At the LDA level, ordered Hf0.25Zr0.75N (space group Pm-3m) (remark: doubtful: it includes the strain energy of another functional's geometry) shows an energy of mixing from ZrN and HfN in the Fm-3m structure of -0.428 meV/atom.